Q: What does DFT-PBEsol give for InZnLi [C2/m, monoclinic]?
A: The formation energy per atom is -0.18 eV/atom.

Q: What does TASK give for BiBr2I [P63/mmc] (remark: doubtful)?
A: The density of electronic states g(E) within roughly 0.2 eV on either side of the Fermi level is 0.810 states/eV per atom.

Q: What does DFT-r2SCAN give for Mn$_{3}$GeSn$_{2}$ [P6/mmm, hexagonal] (ferromagnetic (0001) planes stacked antiferromagnetically)?
A: The density of electronic states g(E) within roughly 0.4 eV on either side of the Fermi level is 0.578 states/eV per atom, the largest single-site spin moment (m$_{max}$) is 2.948 μ_B and the energy difference ΔE with respect to the ferromagnetically initialised state is 14.44 meV per Mn atom.

Q: What does r2SCAN+rVV10 give for GeSb$_{4}$S$_{7}$ [P$\bar{3}$m1, trigonal] (under biaxial strain of +1.5% in the (0001) plane)?
A: The volume per atom is 23.8 Å3/atom.

Q: What does r2SCAN+rVV10 give for PdTaTe$_{4}$ [Cm, monoclinic] (under biaxial strain of -1% in the (100) plane)?
A: The density of electronic states g(E) within roughly 0.2 eV on either side of the Fermi level is 0.550 states/eV per atom, the strain energy is 1.669 meV/atom and the average in-plane stress (σ$_{xx}$ + σ$_{yy}$)/2 (tensile > 0) is -1.002 GPa.

Q: What does DFT-r2SCAN give for Sn$_{4}$Au$_{5}$AgSb$_{4}$ [P$\bar{1}$, triclinic] (pressure: 4 GPa)?
A: The density of electronic states g(E) within roughly 0.4 eV on either side of the Fermi level is 0.366 states/eV per atom.

Q: What does OFR2 give for Li$_{2}$MgSiSe$_{4}$ [I$\bar{4}$2m, tetragonal]?
A: The hole eff. mass (directional harmonic avg.) is 1.267 mₑ.

Q: What does DFT-r2SCAN give for Ga3Al3N5Sb [Pmm2]?
A: The volume per atom is 14.1 Å3/atom.

Q: What does DFT-r2SCAN give for Ir2ZnAl [P42/mmc] (remark: doubtful)?
A: The density of electronic states g(E) within roughly 0.4 eV on either side of the Fermi level is 0.246 states/eV per atom.

Q: What does DFT-r2SCAN give for rambergite (manganese monosulfide) (all spins aligned parallel)?
A: The magnetization M is 2.50 μB per atom.

Task: estimate the DFT-PBEsol result for Co3AuSn2 [P-3m1] (no spin).
Answer: density of electronic states g(E) within roughly 0.4 eV on either side of the Fermi level 0.976 states/eV per atom and relative energy (reference: run with ferromagnetic initial moments) 7.39 meV per Co atom

Task: estimate the DFT-r2SCAN result for In$_{2}$ZnGeAs$_{4}$ [I$\bar{4}$2m, tetragonal].
Answer: Poisson's ratio (Hill) 0.269, polycrystalline P-wave velocity 4.485 km/s, transverse sound velocity v$_{t}$ of the polycrystalline aggregate 2.522 km/s and θ$_{D}$ from elastic constants 284.4 K